Calculated properties

With r2SCAN, we obtain for the (110) surface of NbRh [Pmma] (5.1 Å film) a work function of 4.07 eV. With HISS, we obtain for the (10-10) surface of TaNiSi [P-62m] (15.9 Å film) a work function of 3.71 eV. With r2SCAN, we obtain for the (101) surface of La2NiGa10 [I4/mmm] (12.7 Å film) a work function of 4.16 eV. With SCAN+rVV10, we obtain for Hf5Ru4In(110) [P4/mmm] (9.0 Å thick film) a work function of 4.45 eV. With GAM, we obtain for the (001) surface of Y2Sb [P4/nmm] (8.4 Å film) a work function of 2.56 eV. With rMS-RPBEl, we obtain for a film with its surfaces parallel to the (010) planes of CaY2Te3 (~9 Å thick, outermost Ca replaced by Pb) a work function of 2.89 eV. With LDA, we obtain for Co2Ni7(11-20) [P-31m] (8.5 Å thick film) a work function of 4.88 eV. Calculations on the (110) surface of B2 ScZn [Pm-3m] (11.7 Å film) with LDA yield a work function of 4.03 eV. Calculations on Ti2TaW2Mo4(001) [C2/m] (13.4 Å thick film) with HSE06 yield a work function of 4.64 eV. With HSE06, we obtain for CoAg3Cu2(11-20) [P3m1] (8.2 Å thick film) a work function of 4.09 eV. With PBEsol, we obtain for Y3PdAl3Si2(10-10) [P-62m] (5.9 Å thick film) a work function of 3.21 eV. Calculations on the (101) surface of Ta5VMo4 [P4/mmm] (9.4 Å film) with r2SCAN+SOC yield a work function of 3.82 eV. With HSE06, we obtain for Ni3AgSn3(010) [Cm] (8.2 Å thick film) a work function of 4.41 eV. Calculations on TiMoN(110) [I41md] (7.4 Å thick film) with r2SCAN+rVV10 yield a work function of 3.57 eV. With HSE06, we obtain for MnFe5Co2(010) [Cmm2] (3.9 Å thick film) (remark: doubtful) a work function of 4.73 eV. Calculations on the (10-10) surface of UCoAl [P-62m] (22.3 Å film) with r2SCAN (remark: doubtful) yield a work function of 3.09 eV. With HSE06, we obtain for Sr2Ca2Zn3(10-11) [R-3m] (8.9 Å thick film) a work function of 2.79 eV. Calculations on Ca6AuAg(100) [I4/mmm] (13.0 Å thick film) with PBEsol yield a work function of 2.88 eV. Calculations on Br_{S} (next to 1 Hf and 2 Zr) in a sheet of HfZrTaS6 (1-in-18 replacement) with PBEsol (remark: doubtful: this method may have relaxed the cell to another structure than the given one) yield a work function of 5.08 eV. With r2SCAN, we obtain for TaV3Ga2C2(11-20) [P3m1] (5.9 Å thick film) a work function of 3.82 eV. With r2SCAN, we obtain for Sc4SiTe3(100) [I4/mmm] (11.4 Å thick film) a work function of 3.42 eV. Calculations on FeIr2(11-20) [P-3m1] (6.7 Å thick film) with MGGAC yield a work function of 4.45 eV. Calculations on PtGeTe(010) [Pca21] (18.9 Å thick film) with TM yield a work function of 4.92 eV. Calculations on Ta5NbMo6(001) [Immm] (20.3 Å thick film) with LDA yield a work function of 4.47 eV.